First-principles data

Crystal	Case	Theory	Remark	E_rem, lowest value among the sites found, any ligands sourced from the surface [eV]
reconstructed fluorinated rutile TiO2(110) surface with terminal and bridging F, after adsorption of 3.5 HF/nm²	removal of one surface atom as TiF4(g), cell area 1.15 nm²	r2SCAN+rVV10	not checked against measurements; a rebuilt layer, which a real surface needn't reach; an upper bound; sensitive to the slab's thickness	1.50
Cu(100) surface carrying 7.9 adsorbed bromine atoms per nm², with no termination before adsorption	removal of one surface atom as Cu(g), cell area 1.01 nm²	rev-vdW-DF2//r2SCAN+rVV10	not checked against measurements; an upper bound	3.91